V₂Cr₃S₆Cl₂ [No. 164]; r²SCAN (remark: the magnetic order is undecided); largest atomic moment 2.68 μB; magnetisation 0.00 T; lead of parallel spins over the best other order -10 meV per magnetic atom
U₂O₅ [No. 55]; r2SCAN+rVV10; largest atomic moment 0.88 μB; magnetisation 0.00 T; lead of parallel spins over the best other order -12.4 meV per magnetic atom
Ga₉Ir₂Np₃ [No. 12]; r²SCAN; largest atomic moment 3.69 μB; magnetisation 0.00 T; size of the spin polarisation at Fermi level 0.0 %; lead of parallel spins over the best other order -13 meV per magnetic atom
FeLaO₄ [No. 141]; r²SCAN; largest atomic moment 2.07 μB; magnetisation 0.00 T; lead of parallel spins over the best other order -1 meV per magnetic atom